With PBEsol, we obtain for a (110) slab of Mn₃Ta₂Hf (thickness ≈ 9 Å) an a of 4.313 Å, a b of 9.195 Å, a mean distance to the closest neighbouring atom of 2.566 Å and a height difference Δz between the highest and lowest atoms of 6.799 Å. With PBEsol, we obtain for a (0 0 1)-oriented PbTe₂ surface [Pnnm] (4.7 Å thin film) an E_vac − E_CBM of 3.69 eV. Calculations on the point defect Zr(Ca) in ZnRuCa [C2/m] (1 out of 12) with r2SCAN yield an a of 9.239 Å, a b of 5.400 Å, a unit-cell parameter c of 5.166 Å, a mean dopant-site bond length (CN = 16) of 3.118 Å and a per-atom volume change ΔV/V_0 of -0.905 %. Calculations on the point defect Li(Au) (9-fold site) in Au₃BaSi [I4mm] (1 out of 15) with r²SCAN+SOC yield a D(E) averaged from about 0.4 eV below to about 0.4 eV above E_F of 0.372 states/eV per atom. With EAM (force field), we obtain for MoTa₃ [Pmma] a V/N of 17.3 A^3/atom. Calculations on the point defect Mn(Co) (site 1 of 2) in NiCo₃Si₈ [P4/mmm] (1 out of 12) with PBEsol yield a substitution energy E_sub of 1.39 eV. Calculations on the point defect Si(Ga) (5-fold site) in Al₄Ga₃MgSr₂ [C222] (1 out of 9) with BLYP (remark: doubtful: it includes the strain energy of another functional's geometry) yield a substitution energy E_sub of 0.43 eV. Calculations on Co₂PtFe₂Mn [P2/m] with rMS-RPBEl yield a magnetization M of 2.35 μ_B/atom. Calculations on Ga₂InSb₃ [Cmc2₁] with HSE06 yield an a of 4.421 Å, a b of 23.00 Å, a unit-cell parameter c of 7.285 Å, a ρ of 5.556 g/cm3, a mean distance to the closest neighbouring atom of 2.684 Å and a smallest interatomic separation of 2.653 Å. With PBEsol, we obtain for the point defect Bi(Sn) (site 1 of 3) in Sn₅Pd [Fmmm] (1 out of 20) an a of 9.350 Å, a b of 9.383 Å, a unit-cell parameter c of 13.65 Å, a mean dopant-site bond length (CN = 10) of 3.271 Å and a per-atom volume change ΔV/V_0 of 1.115 %. With HSE06, we obtain for the point defect Te(Mg) in LiNbO3-type TiMgO₃ (1 out of 8) (remark: doubtful: it includes the strain energy of another functional's geometry) a substitution energy E_sub of 8.80 eV. Calculations on a (1 0 0)-oriented Sn₃RuLa surface [I4mm] (9.5 Å thin film) with HSE06 yield a workfunction of 4.19 eV.